step with initial state cyclo[C(CHC)CHCHCHCH]* and final state CHCHCHCHCCHC* on Ru (10-11); optB88-vdW//rev-vdW-DF2 (remark: not checked against measurements); reaction energy E_rxn, non-interacting separate adsorbates: 0.16 eV